Compound, Space group, Case, Functional, "n-type Seebeck coefficient S (10¹⁹ cm⁻³, 300 K, AMSET) [uV/K]", AMSET power factor at 300 K and optimal electron doping [μW/(cm K²)], Maximum n-type power factor along the best axis at 300 K (AMSET) [μW/(cm K²)], "n-type power factor anisotropy at 300 K (AMSET, best-axis peak over worst-axis value at the same doping)", Maximum n-type thermoelectric figure of merit at 300 K for an assumed κL
KSnSb, "P6_3mc, No. 186", "temperature: 300, bands: hse06, carriers: electrons, doping: 19", "AMSET without the carriers' screening of phonons (r2SCAN's bands fitted to HSE06's, with spin-orbit coupling)", -290, 32.4, 39.2, 2.1, 0.64
CsInSb4, "Pnma, No. 62", "temperature: 300, bands: hse06, carriers: electrons, doping: 19", "AMSET without the carriers' screening of phonons (r2SCAN's bands fitted to HSE06's, with spin-orbit coupling)", -180, 8.6, 19.0, 20.6, 0.22
TlIn3S3, "Pnnm, No. 58", "temperature: 300, bands: hse06, carriers: electrons, doping: 19", "AMSET without the carriers' screening of phonons (r2SCAN's bands fitted to HSE06's, with spin-orbit coupling)", -150, 5.1, 6.9, 1.5, 0.11
KInSb4, "Fdd2, No. 43", "temperature: 300, bands: hse06, carriers: electrons, doping: 19", "AMSET without the carriers' screening of phonons (r2SCAN's bands fitted to HSE06's, with spin-orbit coupling)", -170, 15.8, 23.4, 2.7, 0.28